First-principles data

Calculations on Ba3MgO (Pm-3m) (-2% biaxial strain in the (001) plane) with SevenNet-0 (machine-learned potential) (remark: without LO-TO splitting) yield a top optical phonon of 173 cm-1.
Calculations on Ti3Sn2S5Se5 (P3m1) with r2SCAN+SOC yield a density of states within about 0.4 eV of the Fermi level of 0.232 states/eV per atom.
With optB86b-vdW, we obtain for BaNi2As2 (C2/m) an energy of formation of -0.70 eV/atom.
With HSE06+D3, we obtain for HfZrS₃Se (Pm) (uniaxial strain ∥ [001]: -2%) a lattice constant a of 6.128 Å, a lattice constant b of 3.685 Å, a lattice constant c of 6.219 Å, a density of 5.260 g/cm³, a mean distance to the nearest neighbour of 2.545 Å and a shortest distance from S to its first shell of neighbours of 2.514 Å.
Calculations on Rb₂TiCl₄Br₂ (I4/mmm) with TASK yield a calculated smallest direct gap of 2.529 eV.
With PET-MAD-S 1.6+D3(BJ) (machine-learned potential), we obtain for Ba₄Ge₃O₁₀ (I4/mmm) (+1.5% [110] uniaxial strain, lateral dimensions fixed) an energy relative to the unstrained cell of 2.603 meV/atom and a uniaxial stress, positive in tension of 4.188 GPa.
Calculations on Sc₃InN₄ (Pm3̄m) (3 GPa) with PET-OMat-S (machine-learned potential) yield a mean lattice thermal conductivity at 300 K of 16.88 W/(m K) and a mean lattice thermal conductivity at 300 K with a single isotope of each element of 16.90 W/(m K).
With DD-r2SCANH, we obtain for NaSr₂RbCl₆ (R3) a calculated band gap of 8.80 eV.
With GGA-PBEsol, we obtain for K3RbSnGeAs4 (P1) a longitudinal speed of sound in a polycrystal of 2.978 km/s, a transverse speed of sound in a polycrystal of 1.521 km/s and an elastic Debye temperature of 159.0 K.
Calculations on alpha-B (R3̄m) ((0001) in-plane biaxial strain of +2.4%) with OFR2 yield a calculated smallest direct gap of 2.301 eV. In experiments on B (amorphous), the smallest direct gap is 2.08 eV (298 K, onset of direct absorption, tentative assignment, 0.37 um film, optical absorption).
With r²SCAN, we obtain for TaNbCN (P6₃mc) a volume of 11.2 Å³/atom.
Calculations on Sr₂HfSe₄ (Pbam) with MGGAC yield a mean electron mass of 0.62 m_e.